According to vdW-DF-C09, L12 Pt3Sn (space group Pm-3m) (+1% biaxial strain in the (111) plane) (remark: without LO-TO splitting) has a highest Γ-point phonon frequency of 182 cm⁻¹. According to PBEsol, Pb3Zr2TiO9 (space group P3m1) (remark: without LO-TO splitting) has a highest Γ-point phonon frequency of 786 cm⁻¹.